First-principles data

hexagonal LaIrSn (11-21) (P-62m, hexagonal) by r2SCAN => surface energy σ 1.05 J/m²